Simulation summary

Y3NiPd2In3 (P-62m) was studied in r2SCAN, where its states at the Fermi level equals 0.87 per eV per atom.